formula & system & functional & remark & ⁹¹Zr dipolar hyperfine term T (A∥ = a$_{iso}$ + 2T) [MHz] \\
\hline
monoclinic ZrO$_2$ & substitutional Os on the Zr site, charge +1, spin 3/2, about C1 symmetry, nucleus: Zr with 7 O at 2.04 to 2.25 Å, 3.22 Å from the atom with the most spin & HSE06 & hardly checked against measurements for such a metal; the isotropic part lacks core polarization & -0.84 \\